With HSE06, we obtain for Cu₄Pd₃AgHf₄ [I4mm, no. 107] a volume per atom of 16 Å³/atom.
Calculations on neutral scandium on the zinc site in Zn₂HfSc [P4/mmm, no. 123] (32-atom cell) with PBEsol yield a near-Fermi-level density of states (DOS, window half-width ≈ 0.4 eV) of 0.910 states/eV per atom.
Calculations on the (100) surface of TbAu2Si2 [I4/mmm] (6.4 Å film) with HSE06 yield a computed band gap of 0.0 eV.
Calculations on a sheet of CrGe₂F₆ [P1̄, no. 2] (1 layer) with rVV10 yield an electron affinity of 2.6 eV.
With r2SCAN, we obtain for a palladium-for-molybdenum substitution in Ga₂Mo₂C [P6₃/mmc, no. 194] (1 in 16) a near-Fermi-level density of states (DOS, window half-width ≈ 0.4 eV) of 0.357 states/eV per atom.
With PBEsol, we obtain for the (100) facet of Al₃Ir [P4₂/mnm, no. 136] (9.8 Å film) a γ_surf of 2.0 J/m².
Calculations on a zirconium-for-niobium substitution (site 3 of 3) in Nb₇BaO₉ [P4/mmm, no. 123] (1 in 14) with HSE12s yield a near-Fermi-level density of states (DOS, window half-width ≈ 0.4 eV) of 0.152 states/eV per atom.
With rev-vdW-DF2, we obtain for W₂VMoSe₈ [P2, no. 3] a computed band gap of 0.0 eV.
Calculations on Zr₃PAs [Cmcm, no. 63] with PBEsol yield a near-Fermi-level density of states (DOS, window half-width ≈ 0.4 eV) of 0.637 states/eV per atom.
Calculations on a gold-for-nickel substitution (site 1 of 3) in CuNi₃ [Pmm2, no. 25] (1 in 24) with r²SCAN+rVV10 yield a near-Fermi-level density of states (DOS, window half-width ≈ 0.4 eV) of 1.062 states/eV per atom, a degree of spin polarisation around EF of -69.13 %, a total spin moment ms of the cell of 14.69 μB and a maximum site-projected spin moment of 0.758 μB.
With MS0, we obtain for neutral aluminum on the gallium site (site 3 of 5) in ordered Ga₀.₈₇₅Al₀.₁₂₅Sb [Pmm2, no. 25] (32-atom cell, from the pure elements) (remark: doubtful: it includes the strain energy of another functional's geometry) an E_f of -0.2 eV.
Calculations on Al₂Cu₂Ag₃ [R3m, no. 160] with PET-MAD-S 1.6 (machine-learned potential) yield a volume per atom of 15 Å³/atom.
Calculations on a neutral silicon vacancy (9-fold site) in Cu₄Hf₃Si₄ [C2/m, no. 12] (33-atom cell, from the pure elements) with PET-OMAD-S (machine-learned potential) yield an E_f of 2.5 eV.
With HSE06, we obtain for a bromine-for-chlorine substitution in AuRb₂Cl [R3̄m, no. 166] (1 in 7) a lattice parameter a of 4.857 Å, a c of 24.28 Å, a ⟨dNN⟩ (dopant site, 6-fold coordination) of 3.455 Å and a volume change per atom of 1.065 %.
Calculations on the (010) facet of Y₃Si [Pnma, no. 62] (4.5 Å film) with HSE12s yield a computed band gap of 0.0 eV.
Calculations on the (101̄0) facet of Sn₂InPd₂Au [P3̄m1, no. 164] (7.9 Å film) with r2SCAN yield an average nearest-neighbor distance of 2.650 Å, a slab thickness between the outermost nuclei of 6.681 Å and a shortest interatomic contact of 2.594 Å.
Calculations on CrRu2 [Pnma] with vdW-DF2 (remark: doubtful: it includes the strain energy of another functional's geometry) yield a heat of formation of 0.2 eV atom⁻¹.
Calculations on neutral selenium on the chromium site (next to 3 S and 3 Se) in ordered CrS₁.₅Se₀.₅ [P3m1, no. 156] (24-atom cell) with rev-vdW-DF2+U (remark: doubtful: the moment doesn't fit the electron count, so bands are partly filled on this k-mesh) yield a total spin moment ms of the cell of 14.5 μB and a maximum site-projected spin moment of 2.933 μB.
With PBEsol, we obtain for a copper-for-tungsten substitution in scheelite-type WBaO₄ [I4₁/a, no. 88] (1 in 4) (remark: doubtful) an energy of substitution of 12.9 eV.
With HSE06, we obtain for In substituting for Ge in Mg2Ge2PAs3 [C2] (1 in 8) a computed largest Eg near the Fermi energy of 1.621 eV and a computed E_LUMO − E_HOMO of 0.000 eV.
Calculations on the (010) facet of InCu₂Au₃ [Cmmm, no. 65] (6.5 Å film) with WC (remark: doubtful: it includes the strain energy of another functional's geometry) yield a γ_surf of 1.1 J/m².
With PBEsol, we obtain for a nitrogen-for-oxygen substitution (site 1 of 2) in TaLa₂NaO₆ [R3, no. 146] (1 in 24) a total spin moment ms of the cell of 1 μB and a maximum site-projected spin moment of 0.610 μB.
With PET-MAD-S 1.6 (machine-learned potential), we obtain for SnAuSb₂ [I4̄2d, no. 122] a C44 of 17.08 GPa and a Poisson's ratio from the Hill-averaged bulk and shear moduli of 0.404.
With PBEsol, we obtain for a neutral Al vacancy (site 2 of 3) in In3GaAl3As7 [Imm2] (28-atom cell) a mean outward displacement of first-shell atoms from the defect site of -0.221 Å and a greatest distance moved by any host atom of 0.356 Å.